Computed values

[r2SCAN+rVV10] initially bare wurtzite ZnO(10-10) with 1.5 O/nm² each replaced by 2 F, surface unit cell of 1.34 nm² (remark: from a provisional projection): mean F-Zn ICOHP (added F bonded to 3 Zn) = -1.19 eV, mean F-Zn bond order ICOBI (added F bonded to 3 Zn) = 0.12